Simulation summary

| compound | space group | method | mixing energy relative to NaO and NaS in the P6̄2m structure [meV atom⁻¹] |
|---|---|---|---|
| Na₆SO₅ | No. 143 | DFT (r2SCAN) | 11.54 |